DFT results

Fe2NiIr5 (I4/mmm), 193Ir nuclear gamma resonance (NGR) spectrum; DFT-r2SCAN; average Mössbauer isomer shift (IS) referenced to iridium metal 0.54 mm/s
YScNi2Zn (Imm2); DFT-r2SCAN; number of electrons in occupied 3d states per Zn atom 9.9; mean energy of the filled zinc 3d states measured from the Fermi level -7.31 eV
Sr4P (Pm-3m); r2SCAN+rVV10; magnetic polarization J 0.058 T; spin polarization at the Fermi level -72 %
Sr7Bi3N2 (Cmmm); r2SCAN+rVV10; ε_2 at 3 eV excluding the intraband (Drude) term 8.8; ε_2 at 5 eV excluding the intraband (Drude) term 6.6
Zr6MnSe2 (P-62m); DFT-r2SCAN; ε_2 at 0.5 eV excluding the intraband (Drude) term 73; ε_2 at 0.75 eV excluding the intraband (Drude) term 58; ε_2 at 1 eV excluding the intraband (Drude) term 38; ε_2 at 1.25 eV excluding the intraband (Drude) term 37; ε_2 at 1.5 eV excluding the intraband (Drude) term 33; ε_2 at 2 eV excluding the intraband (Drude) term 25
La2Mg16Rh (R3m); DFT-r2SCAN; ⟨q_Bader⟩(La) 1.18 e; ⟨q_Bader⟩(Rh) -3.52 e
CaLa5Se8 (I-4); r2SCAN+rVV10; EFG tensor eigenvalue V_zz for Ca 1.89 ×10²¹ V/m²; asymmetry parameter of the electric field gradient at Ca 0.00; magnitude of C_Q(Ca) 1.87 MHz; highest NQR transition frequency for Ca 0.401 MHz
GaCrO3 (C2/c); r2SCAN+U; elastic stiffness constant C44 104 GPa; elastic stiffness constant C55 75.7 GPa; elastic stiffness constant C66 62.7 GPa; elastic stiffness constant C15 4.7 GPa; elastic stiffness constant C25 21.6 GPa; elastic stiffness constant C35 -7.3 GPa
MnAuAl2 (P4/mmm); DFT-r2SCAN; shear modulus G 60.9 GPa; E 156 GPa; Poisson's coefficient ν 0.28; crystallographic density D_x 8.50 g/cm^3; bulk modulus 119 GPa; universal anisotropic index 0.24
In2SnO5 (Cmcm); r2SCAN shifted to the HSE06 gap; index of refraction for a-polarized light (589 nm) 1.92; refractive index at 589 nm for light polarized along b 1.95; index of refraction along c at a wavelength of 589 nm 1.96
Nb3FeB7 (Cmcm); DFT-r2SCAN; elastic stiffness constant C44 207 GPa; elastic stiffness constant C55 219 GPa; elastic stiffness constant C66 207 GPa
CuAg4Ga7 (P-3m1); DFT-r2SCAN; average Bader volume of Cu 14.0 Å3; average Bader volume of Ag 17.8 Å3; average Bader volume of Ga 16.2 Å3
Mg4Ag15In (P4/mmm); DFT-r2SCAN; mean atomic volume 17.6 A^3/atom
Y4AlTe3 (Cmmm); r2SCAN+rVV10; elastic stiffness constant C44 20.4 GPa; elastic stiffness constant C55 67.6 GPa; elastic stiffness constant C66 24.3 GPa
LaPt2Al5 (Immm); DFT-r2SCAN; mean atomic volume 18.7 A^3/atom
Rb3TlPu3Se8 (R-3m); r2SCAN+rVV10; calculated VBM–CBM gap 0.00 eV
Pt9Ag3B5 (P-62m); DFT-r2SCAN; unscreened free-electron (Drude) plasma energy 3.63 eV; minimum unscreened plasma energy over polarizations 2.38 eV; lowest-energy plasmon 20.21 eV; plasmonic figure of merit −ε′/ε″ at 633 nm 0.02; solar absorptance at zero transmittance 41 %; fraction of daylight transmitted by a 10-nm-thick film 22 %
Ni2VAl (Fm-3m); DFT-r2SCAN; elastic stiffness constant C11 233 GPa; elastic stiffness constant C12 185 GPa; elastic stiffness constant C44 123 GPa
BaIrGa3 (Pm-3m), 193Ir Mössbauer spectrum; DFT-r2SCAN; isomer shift (IS) at the Ir site relative to Ir metal 0.05 mm/s; Mössbauer quadrupole splitting of iridium 0.00 mm/s
BaSrMg2Ge2 (P4mm); DFT-r2SCAN; barium 5d density of states at the Fermi energy per eV per barium atom 0.064; strontium 4d density of states at the Fermi energy per eV per strontium atom 0.040; germanium 4s density of states at the Fermi energy per eV per germanium atom 0.00; germanium 4p density of states at the Fermi energy per eV per germanium atom 0.090
Cs2TlVSe4 (I-42m); r2SCAN with spin–orbit coupling; valence-band spin splitting 9 meV; valence-band spin-splitting strength α_v 0.11 eV Å; magnitude of the conduction-band spin splitting 0.00 meV
Ir2NiGe (Fmmm); DFT-r2SCAN; number of electrons in occupied 4p states per Ge atom 2.8; mean energy of the filled germanium 4p states measured from the Fermi level -5.33 eV
Y6Pd2O (P21/c); DFT-r2SCAN; EFG tensor eigenvalue V_zz for O -0.74 ×10²¹ V/m²; asymmetry parameter of the electric field gradient at O 0.89; magnitude of C_Q(O) 0.460 MHz; highest NQR transition frequency for O 0.124 MHz
La5Al2Se2 (Cmce); r2SCAN+rVV10; lanthanum 5d density of states at the Fermi energy per eV per lanthanum atom 1.27; lanthanum 4f density of states at the Fermi energy per eV per lanthanum atom 0.10; aluminum 3p density of states at the Fermi energy per eV per aluminum atom 0.42; selenium 4p density of states at the Fermi energy per eV per selenium atom 0.061
Au6Ga2Al (P-62m); DFT-r2SCAN; average Bader volume of Au 21.1 Å3; average Bader volume of Ga 12.5 Å3; average Bader volume of Al 5.8 Å3
ordered Ba0.8Ca0.2H2 (R-3m); DFT-r2SCAN; mean atomic volume 19.5 A^3/atom
KNaCo2Br8 (P1); DFT-HSE06; calculated VBM–CBM gap 2.09 eV
Na2TlGaBr4 (P2/m); DFT-HSE06; calculated minimum direct energy gap 3.62 eV; calculated band gap with SOC 3.30 eV; calculated direct band gap with SOC 3.51 eV
cesium hexafluoroscandate (P21/c); DFT-r2SCAN; mean atomic volume 22.1 A^3/atom
Y6CSe5 (C2/m); DFT-r2SCAN; DOS at the Fermi level 0.40 per eV per atom
Sr2CaAlO (P4/mmm); r2SCAN+rVV10; shear modulus G 31.4 GPa; E 77.0 GPa; Poisson's coefficient ν 0.23; crystallographic density D_x 3.34 g/cm^3; bulk modulus 46.1 GPa; universal anisotropic index 0.32
C6H18N2O6P2 (P21/c); r2SCAN+rVV10 shifted to the HSE06 gap; real part of the refractive index at 589 nm with the electric field 10° off the a axis 1.59; refractive index at 589 nm for light polarized along b 1.60; principal refractive index at 589 nm (axis nearly normal to the ab plane) 1.61